Simulation summary

- InGaZnO₄ in a low-density amorphous state at 5.24 g/cm³, In atom (bonded to 5 O; 2.72 Å from the defect) at an O vacancy holding two H (charge +2; as one H on metal and a hydroxyl; the missing O was bonded to 2 In and 2 Zn; nearest metals Zn at 1.9 Å, Zn at 2.0 Å, In at 2.3 Å, In at 2.7 Å and Ga at 3.5 Å): HSE06 on r2SCAN geometries (remark: such values missed their lab check, which had only other elements; a learned potential made the glass) ¹¹⁵In nuclear quadrupole coupling constant (C_Q) 268 MHz